{"compound": "Co4Ru3Al", "space_group": "Cm", "system": "on the lattice of Co4Cu3Al", "method": "DFT (PBEsol)", "optical reflectivity at a wavelength of 589 nm [%]": 74.10, "real part of the complex refractive index at 589 nm": 3.032, "extinction coefficient κ (λ = 589 nm)": 5.529, "real part of the complex refractive index at 193 nm": 1.175, "extinction coefficient κ (λ = 193 nm)": 2.172}